Simulation summary

| crystal | space group | theory | isochoric specific heat at 298 K [J/(g K)] |
|---|---|---|---|
| RbLaSeS | R3m | r2SCAN+rVV10 | 0.287 |
| Ba2YAlS5 | Cmc21 | r2SCAN+rVV10 | 0.372 |
| CsTmS2 | R-3m | r2SCAN+rVV10 | 0.257 |
| Zn2InSbO6 | R3 | r²SCAN | 0.418 |
| Th2N2S | P-3m1 | r²SCAN | 0.201 |
| RbBF4 | Pnma | r²SCAN | 0.631 |
| AgZn2GaO4 | I-42m | r²SCAN | 0.431 |
| Mg2AlO2(BO3) | Pbam | r²SCAN | 0.852 |
| ordered AgI0.75Br0.25 | I-42m | r2SCAN+rVV10 | 0.220 |
| BaGa2O4 | Ama2 | r²SCAN | 0.400 |
| alpha-ZnMoO4 | - | r²SCAN | 0.501 |
| Cs2TiF6 | P-3m1 | r²SCAN | 0.455 |